DFT results

Zn on Si's site in 3C-SiC (F-43m) (3C polytype, charge 0, spin 1, about C3v symmetry, nucleus: C with 4 Si at 1.88 to 1.89 Å, 2.95 Å from the atom with the most spin, mean of 3 alike) was studied in HSE06, where its smallest-magnitude principal value of the ¹³C hyperfine tensor equals 1.37 MHz, its middle principal component of the carbon-13 HFC tensor (ordered by magnitude) equals 1.45 MHz, its largest-magnitude principal value of the ¹³C hyperfine tensor equals 6.64 MHz and its core polarisation term of the ¹³C isotropic HFCC equals -1.82 MHz.